[rev-vdW-DF2//r2SCAN+rVV10] rebonded SB steps on clean Si(001)-(2×1), reaction PH3(g) → PH2* + H* (dissociative adsorption) at two neighbouring rebonded atoms at a step's foot (bare Si and bare Si), 4.73 nm² surface cell (remark: not checked against measurements; a structure isn't fully relaxed; its electronic state is in doubt; other bonds change too; the steps were kept buckled, though a level form with spins is lower in some methods): reaction energy (from the separated reactants to the product) = -2.29 eV
[optB88-vdW//r2SCAN+rVV10] amorphous Si3N4 with 4.3 NH2 and 4.3 NH per nm², reaction [CHO2]* + MoO2Cl2 → Cl* + [CHO2]MoO2Cl at a full inhibitor layer of HCOOH (bound by HCOOH + NH2* → CHO2* + NH3; 4.3 per nm²), less one molecule per cell,, 1.16 nm² cell (remark: not checked against measurements; its edge-sharing tetrahedra may be unusually reactive; one patch of a glass that a learned potential made; the separated products may be too high; the slab has a lower form): reaction energy (from the separated reactants to the separated products) = 0.58 eV